cubic TlI
functional: an optimally tuned hybrid (PBE-based)
optimally tuned αSR: 35.1 %
Wannier spread Ω of the orbital used for tuning: 4.53 Å²